Simulation summary

Formula & Case & Theory & Remark & Result \\
\hline
decomposition of *Mo(C$_{6}$H$_{6}$)(CO)$_{3}$ to *Mo(C$_{6}$H$_{6}$)(CO)$_{2}$ and *CO on NH-modified Mo(110) (NH coverage 9.1 nm⁻²) & 1.75 nm² cell & r²SCAN+rVV10//rev-vdW-DF2 & the same calculation in rev-vdW-DF2 missed its lab check on clean surfaces' barriers; the layer rearranges into a lower form than its reference; the barrier may be too high, as the path starts above the reactants' lowest state; counts from the reactant's rearranged layer; the top may be too high, as its layer is in a higher form than the reactant's & energy barrier for the surface reaction from the adsorbed initial state 1.31 eV \\
reaction Ru(C6H6)(chd)* → Ru(chd)* + C6H6* on Ru(10-11) & chd: 1,3-cyclohexadiene & rev-vdW-DF2 & this method missed its lab check; the path may rise further; only an estimate, as no saddle converged; further bonds break past the saddle & energy barrier for the surface reaction from the adsorbed initial state 0.61 eV; apparent activation barrier, referenced to the gas-phase reactant -1.35 eV \\